First-principles data

| Crystal | System | Functional | Remark | Lower principal in-plane strain from the bulk's lattice (positive if tensile) [%] | Higher principal in-plane strain from the bulk's lattice (positive if tensile) [%] | Energy gained by relaxing the in-plane lattice [meV per cation] |
|---|---|---|---|---|---|---|
| a free-standing (101) film of 8 cation layers cut from polar orthorhombic (Pca21) HfO2 | polar axis c, in-plane lattice relaxed, with areas as cut, with 1 × (OH⁻ added on the positive face and H⁺ added on the negative face) per 36 Å² cell | r2SCAN+rVV10 | not checked against measurements | -2.86 | 0.96 | 25.0 |
| a free-standing (110) film of 8 cation layers cut from monoclinic (P21/c) ZrO2 | in-plane lattice relaxed, with areas as cut, bare | r2SCAN+rVV10 | not checked against measurements | -1.55 | 1.85 | 12.5 |
| t-Hf₀.₅Zr₀.₅O₂ (110) slab in vacuum (P42/nmc, 4 cation layers) | indexed on a 3.6 × 3.6 × 5.2 Å cell, Hf and Zr in alternate planes, in-plane lattice relaxed, with areas as cut, bare, held to its symmetry | r2SCAN+rVV10 | not checked against measurements; keeps its phase only while its symmetry is held | -2.35 | -1.58 | 34.9 |